First-principles data

When As4S3Te3 (Cm) is calculated with PET-OMAD-S+D3(BJ) (machine-learned potential), the mean atomic volume is 22.2 Å³ per atom.